Computed values

Formula	Space group	System	Method	Remark	Relative energy taking the Cm atomic ordering with 44% unlike-species pairs as zero [meV per atom]
Ga2AlN3	Cm	Cm order with 39% unlike pairs	r2SCAN+rVV10	doubtful: it includes the strain energy of another functional's geometry	-0.575
ordered InSe1.25S0.75	Cm	Cm order with 33% unlike pairs	r2SCAN+D3(BJ)	-	-0.697
B2SbAs	Cm	Cm order with 50% unlike pairs	GGA-PBEsol	-	-5.080